Simulation summary

We ran LAK + defect scattering theory on Al vacancy in Cu2Al3 (P-3m1) (the 1a Al site) (remark: not checked against measurements) and found that its direction-averaged residual resistivity per atomic percent in the dilute limit is 12.8 μΩ cm per at.%.
When Al(N(CH$_3$)$_2$)_ads + H_ads → Al_ads + HN(CH$_3$)$_2$_ads on a RhAl(110) slab with a mixed Al/Rh top layer is calculated with harmonic transition-state theory on RPBE//rev-vdW-DF2 (remark: the saddle is only one stage's, and another may be higher; DFT didn't follow the whole path), the log₁₀(k$_1$/s⁻¹), forward step, per site with θ = 1 for each adsorbed reactant, T = 200 °C is -3.8, the log₁₀(k$_1$/s⁻¹), forward step, per site with θ = 1 for each adsorbed reactant, T = 300 °C is -0.9, the log₁₀(k$_1$/s⁻¹), forward step, per site with θ = 1 for each adsorbed reactant, T = 400 °C is 1.0 and the log10 of the reverse rate coefficient in s⁻¹ per surface site at 300 °C, for unit coverages of the reacting species is 10.8.
When MoO$_2$Cl$_2$ on the (321) surface of molybdenum is calculated with rev-vdW-DF2 (remark: this method missed its lab check; some starts fell apart, so it may be short-lived), the E$_{ads}$ (negative if bound) is -6.17 eV and the energy of formation from Mo(s), HCl(g), H$_2$O(g) and H$_2$(g) is -6.67 eV.
When the gas-phase reaction ZrF3Cl → ZrF3 + Cl is calculated with PBE0-D3(BJ) (remark: not checked against measurements), the bond-breaking enthalpy at 298 K is 490.5 kJ mol⁻¹ and the reaction entropy change at 298 K, 1 bar is 132 J/(mol K).
We ran DFT-r2SCAN on a vacant O site near the interface of (001)-oriented monoclinic HfO$_2$ on amorphous SiO$_2$ (d = 0.2 Å from interface 1 into m-HfO$_2$) (remark: one site in one model; the same calculation in HSE06 missed its lab check) and found that its Fermi level above the monoclinic HfO$_2$ VBM at which charge states 0 and -1 have equal formation energy is 4.47 eV.
We ran HSE06 on r²SCAN geometries on an O atom (neighbours In at 2.12 Å (which has 6 O), In at 2.13 Å (6 O), In at 2.14 Å (4 O); 2.59 Å from the defect) at interstitial H (charge -1; as H on metal; nearest metals In at 1.8 Å, Ga at 1.9 Å, In at 2.8 Å, In at 3.0 Å and In at 3.2 Å) in a-InGaZnO (In:Ga:Zn = 3:1:1) (remark: such values missed their lab check; a learned potential made the glass; usually not the lowest form at this charge) and found that its ¹⁷O quadrupole coupling C_Q (eQV_zz/h) is 4.90 MHz and its η$_Q$ is 0.33.
We ran ωB97M-V//ωB97X-D3(BJ) on the Pt(C$_2$H$_4$)(CO)$_2$⁺ + CO + 2e⁻ channel in electron ionization of gas-phase Pt(C$_2$H$_4$)(CO)$_3$ (remark: not checked against measurements) and found that its thermochemical threshold at 0 K is 8.43 eV.
When an In atom (bonded to 6 O; 2.90 Å from the defect) at interstitial H (charge +1; as a hydroxyl; nearest metals Zn at 2.5 Å, Zn at 2.7 Å, Ga at 2.8 Å, In at 2.8 Å and In at 2.9 Å) in a-InGaZnO (In:Ga:Zn = 2:2:1) is calculated with LAK on r²SCAN geometries (remark: such values missed their lab check, which had only other elements; a learned potential made the glass), the ¹¹⁵In NMR quadrupolar coupling parameter C_Q is -242 MHz.
We ran r²SCAN+rVV10 on wurtzite GaN with germanium substituted on 6.25% of cation sites and a compensating cation-vacancy concentration of 2.08% of cation sites (cell relaxed to zero stress, single Ga$_{44}$Ge$_3$N$_{48}$ SQS, lowest-energy polarization inversion path found with no imposed uniformity, 48 f.u.) and found that its V$_{TS}$ per cation is 23.09 Å³, its c/a ratio at the saddle point is 1.642 and its theoretical energy band gap (at the transition state) is 1.5 eV.
We ran r²SCAN+rVV10 on gadolinium-doped Al$_{0.75}$Sc$_{0.25}$N, hexagonal BN-like polymorph with planarity enforced, 16.7% cation-site doping (zero pressure, one Al$_{28}$Sc$_{12}$Gd$_8$N$_{48}$ SQS) and found that its Bader charge of Al (average) is 2.49 e, its Bader charge of Gd (average) is 1.86 e, its Bader charge of Sc (average) is 1.89 e and its Bader charge of N (average) is -2.23 e.
When interstitial Al (Al$_{i}$) in hexagonal germania (chemical potentials referenced to the elemental phases) is calculated with rev-vdW-DF2 with HSE06 band edges (remark: a lower state may be missing; not checked against measurements), the defect formation enthalpy with the Fermi energy at midgap is -2.94 eV and the lowest-formation-energy charge state at midgap is 1 e.
When a Cr substitutional (CrGe) in diamond-cubic germanium (Fd$\bar{3}$m) is calculated with DFT-HSE06 (remark: an unsure finite-size correction; spin-orbit coupling matters here, and is left out; less sure for a partly filled d or f shell; this method missed its lab check), the ε(0/-) − E$_v$ is 0.26 eV and the E$_c$ − ε(0/-) is 0.50 eV. In experiments on Ge (Fd-3m), the defect level above the valence band is 0.12 eV (for Cr, 300 K, acceptor).
When the gas-phase dissociative ionization e⁻ + Hf(OtBu)3 → Hf(OtBu)2⁺ + OtBu + 2 e⁻ is calculated with ωB97M-V//ωB97X-D3(BJ) (remark: not checked against measurements), the thermochemical threshold at 0 K is 10.93 eV.
We ran PBEsol on r²SCAN geometries on Ag incorporated on the Al sublattice (AgAl) in Ti$_2$AlC (P6$_3$/mmc) (remark: not checked against measurements) and found that its E$_{sol}$(Ag), μ_Ag = E$_{bulk}$(Ag), μ_Al = E$_{bulk}$(Al) is 1.26 eV.
We ran PBE0-D3(BJ)/SMD//B3LYP-D4 with no outer waters on the complexation reaction [TiF$_4$(H$_2$O)$_2$] + F⁻ ⇌ [TiF$_5$(H$_2$O)]⁻ + H$_2$O in aqueous solution (remark: the same calculation in ωB97M-V/SMD missed its lab check; the method's mean absolute error on like measurements is 8.8 log units) and found that its log10 K$_{assoc}$ at T = 25 °C is 19.1.
When electron-attachment-induced fragmentation of gaseous Mn(OH) into OH⁻ and a neutral manganese atom is calculated with r²SCAN-D4//ωB97X-D3(BJ) (remark: not checked against measurements), the thermochemical threshold at 0 K is 2.19 eV.
We ran DFT (LDA) on an anatase cell of 16 TiO$_2$ units in which yttrium replaces 1 of the titanium atoms and chlorine replaces 1 of the oxygen atoms (stress-free Pm cell, most stable ordering found, in the frame of the ideal anatase cell with a ≤ b) (remark: the same calculation in r2SCAN+rVV10 missed its lab check; the cell is polar, so this may be a frozen ferroelectric's response; its symmetry isn't settled; one mode may be slightly unstable) and found that its wavenumber of the soft transverse optical phonon polarised along a is 261 cm-1, its soft-mode frequency along the b axis is -20 cm-1, its frequency of the soft mode polarized along c is 329 cm-1, its a-axis soft-mode contribution normalized to the a-axis ionic dielectric constant is 0.27, its soft-mode fraction of the ionic dielectric constant along b is 0.46 and its soft-mode fraction of the ionic dielectric constant along c is 0.13.
When Cu incorporated on the Ti sublattice (CuTi) in tetragonal STO (I4/mcm) (charge -1, spin 1, about C1 symmetry, nucleus: Cu with 6 O at 1.97 to 2.00 Å, part of the defect and with the most spin) is calculated with r²SCAN on HSE06 geometries (remark: transition-metal guests' couplings missed their lab check; much of the isotropic part may be the PAW potential's error; some of the distortion may be the host's own; the orbital term is left out, and may be large), the ⁶³Cu isotropic hyperfine constant is -237 MHz.
When interstitial F at the coherent twin boundary on (111) in Al (Fm-3m) (relative to its lowest site in the bulk) is calculated with PBEsol on rescaled r²SCAN geometries (VASP) (remark: not checked against measurements), the E$_{site}$ at d = 1.7 Å from the fault center (next to 4 Al) is -0.027 eV.
We ran LC-ωPBE-D3(BJ)/SMD//B3LYP-D4 on the aqueous cleavage of the Si-O bond of SiF3-OSi(OH)2F (a cluster model of SiO2) by H3PO4 (3 further explicit waters, etchant at 1 mol/L, associative path) (remark: this method missed its lab check; the change with temperature is unreliable) and found that its log10(k$_{Eyring}$/s⁻¹) per bond at 80 °C with 1 mol/L etchant is 5.8 and its log10(k$_{Eyring}$/s⁻¹) per bond at 160 °C with 1 mol/L etchant is 4.9.
We ran r²SCAN on r²SCAN+rVV10 geometries on a C atom (bonded to 2 H, and to O of the surface) of intact adsorbed CH2 on (0001)-oriented α-Al$_2$O$_3$ with its surface hydroxylated to 15.3 bridging OH per nm² (coverage = 0.73/nm2) (remark: at best metastable, as a reacted form is lower) and found that its Q$_{Bader}$ of C (ground state) is -0.03 e, its C Bader charge (core-hole state, incl. hole charge) is -0.60 e and its Bader electrons gained by the adsorbate upon core-hole creation (overestimates the charge transfer) is 0.59.
When a vacancy–Sb defect pair (VSi–SbSi) in diamond cubic silicon (charge 0, spin 1/2, about Cs symmetry, nucleus: Si with 3 Si at 2.36 to 2.50 Å, 3.67 Å from the atom with the most spin, mean of 2 alike) is calculated with DFT-HSE06 (remark: the ground state is unsure), the site spin magnetisation (Voronoi-cell integration) is 0.020 electrons, the integrated s spin density inside the atomic PAW sphere is 0.001 electrons, the N$_p$↑ − N$_p$↓ in the atom's PAW sphere is 0.002 electrons and the atomic d spin population ρ$_d$ (PAW sphere) is 0.002 electrons.
When the reaction Cu(hfac)2(g) + 2 Al(CH3CH(CH2)CH3)3(g) → CuAl2(s) + 3/2 CF3CHCHC(CF3)O(g) + 6 CH3C(CH2)CH3(g) + HCHO(g) + 3/2 CO(g) + 3 HF(g) (hfac: hexafluoroacetylacetonate) is calculated with ωB97M-V with measured sublimation enthalpies and rev-vdW-DF2's formation energy of the solid (remark: this method missed its lab check), the ΔH$_{rxn}$(298 K) is 3.51 eV.
We ran LAK + Landauer transport on interstitial O at the (112)[1-10] symmetric tilt grain boundary in C11b MoSi2 (1.22 solute atoms per nm²) (remark: the same calculation in r2SCAN missed its lab check on pure metals' clean boundaries; may not be converged; sensitive to the cell, as the crystal has few channels) and found that its additional specific resistance due to the solute is 11.8 fΩ m², its specific resistance (resistance × area) is 28.1 fΩ m², its R̄ is 76.6 % and its area-normalized Landauer conductance is 0.02721 ×10¹⁵ S/m².